DFT results

cyclo[CCCHCHCH] adsorbed on Mo(110) precovered with 10.7 O per nm², surface cell area 1.12 nm² by rev-vdW-DF2 (remark: the layer has a lower arrangement that the search missed) → closest C(ads)–Mo(surf) contact 2.15 Å, max. C-C bond length (adsorbate) 1.49 Å, adsorbate C–H bond length 1.09 Å
(0001) surface of graphite, one impact of a neutral 14 eV Ar atom, polar angle of incidence 60°, impact parameters of 1.38 Å and 1.31 Å with respect to two first-layer C atoms, surface temperature 0 K, depth counted downward from the top host atom by r2SCAN molecular dynamics (remark: one trajectory, not a mean) → projectile's kinetic energy 1.3 fs into the simulation 14.03 eV, projectile's kinetic energy 9.2 fs into the simulation 13.99 eV, projectile's kinetic energy 17.1 fs into the simulation 13.80 eV, projectile's kinetic energy 25.1 fs into the simulation 13.24 eV, projectile's kinetic energy 33.4 fs into the simulation 12.14 eV, projectile's kinetic energy 42.1 fs into the simulation 10.65 eV